Within r2SCAN+rVV10, a wurtzite Zn₀.₆₇Mg₀.₃₃O(0001) capacitor with Zr-terminated ZrB₂(0001) electrodes under short-circuit boundary conditions (8 cation planes thick, ordered alloy with zigzag chains of the rarer cation, AlB2-type ZrB2 strained to fit the film, single domain, at the interface that the polarization points away from) (remark: not checked against measurements; an interface reacted) is found to have an areal density of contacts between magnesium in the film and zirconium in the electrode of 7.3 per nm², a minimum Mg(film)–Zr(electrode) interatomic distance d_min of 3.05 angstrom and an average Mg(film)–Zr(electrode) bond length of 3.19 angstrom.

An O atom (bonded to 4 Zn; 3.13 Å from the defect) at an O vacancy (charge 0; the missing O was bonded to 1 In and 3 Zn; nearest metals Zn at 1.3 Å, Zn at 1.5 Å, Zn at 2.1 Å, In at 2.6 Å and In at 3.4 Å) in amorphous oxide of In and Zn in the atomic ratio 1:5 was studied in LAK on r2SCAN geometries (remark: such values missed their lab check; a learned potential made the glass; includes a lasting rearrangement of the glass), where its electric quadrupole coupling constant C_Q of the O-17 nucleus equals -3.52 MHz.